DFT-HSE06 run on orthorhombic HfTiAl2 (Cmmm, orthorhombic) finished: DOS within ~0.4 eV of EF = 0.568 states/eV per atom
MS-PBEl run on trigonal Mo2Ge (P-31m, trigonal) (remark: doubtful: it relaxed to a cell whose proportions differ from the given one's by over 8%) finished: DOS within ~0.4 eV of EF = 0.575 states/eV per atom
DFT-r2SCAN run on orthorhombic MoCoRh5Ga (Pmmm, orthorhombic) finished: DOS within ~0.4 eV of EF = 0.750 states/eV per atom, highest Γ-point phonon frequency of the simulation cell = 251.9 cm-1, ΔE_mix vs. P4/mmm MoRh6Ga and P4/mmm MoCo6Ga = 9.267 meV atom⁻¹
DFT-PBEsol run on monoclinic Rh3Pd2PtO6 (C2/m, monoclinic) finished: DOS within ~0.4 eV of EF = 0.270 states/eV per atom, GH = 59.02 GPa, Hill-averaged Young's modulus = 162.0 GPa, highest Γ-point phonon frequency of the simulation cell = 680.1 cm-1, ΔE_mix vs. R-3m RhPdO2 and R-3m RhPtO2 = 1.793 meV atom⁻¹, ν (Hill average) = 0.372